DFT results

crystal	symmetry	case	theory	remark	defect formation energy [eV]
Ca2Pt3NiSi4	P-4m2, #115	V_Si× (site 2 of 3), 30-atom cell, μi = μi(pure element)	r2SCAN+SOC	doubtful: it includes the strain energy of another functional's geometry	1.34